- NiSi(010) (Pnma, b < a and b < c) with 21.3 H atoms per nm² adsorbed on the clean surface, reaction H(g) → H(surface), surface area of 1.13 nm² per cell: r2SCAN+rVV10 (remark: not checked against measurements; a rebuilt layer, which a real surface needn't reach; the starting surface has a lower form) mean energy of reaction for building up this coverage from zero -2.58 eV